Calculated properties

Calculations on CsRbRuCl4Br2 (I-4m2) with r²SCAN (remark: doubtful: the run may have ended in a false, metastable or unconverged electronic or spin state) yield a DOS near EF (about ±0.4 eV) of 0.348 states/eV per atom, a spin polarization near EF of -99.47 % and a highest Gamma-point phonon wavenumber of the calculated cell of 315.7 cm-1. Calculations on Y2Pt6P (R-3m) with GGA-PBEsol yield a lowest optical phonon frequency at Γ (imaginary shown as negative) of 59.28 cm-1. With r²SCAN, we obtain for LaSnO (P4/nmm) a DOS near EF (about ±0.4 eV) of 0.240 states/eV per atom. Calculations on a thin (11-20)-oriented layer of BaSrPtSi (with a thickness of about 11 Å, orientation given in the ordered crystal's own axes) with HSE yield a workfunction of 2.63 eV. With r²SCAN, we obtain for the point defect Cd_In in ordered In0.5Ga0.5Sb (C222) (site fraction 1/8) a substitutional energy of 0.08 eV. With LDA, we obtain for Sr2Pd (I4/mcm) a DOS near EF (about ±0.2 eV) of 0.500 states/eV per atom. With HSE, we obtain for a (100) slab of CdHg2Se2Te (Cmc21) (6.6 Å thick film) a calculated smallest valence-to-conduction band gap at the same k-point of 2.227 eV. With LDA, we obtain for AuCuGe4P4 (P2/c) a DOS near EF (about ±0.4 eV) of 0.314 states/eV per atom.